According to SevenNet-l3i5 (machine-learned potential), Sr2HfZrO6 (space group #87) (remark: doubtful: the cell and its end members may not have kept one structure) has an energy of mixing from SrHfO3 and SrZrO3 in the I4/mcm structure of -0.398 meV/atom.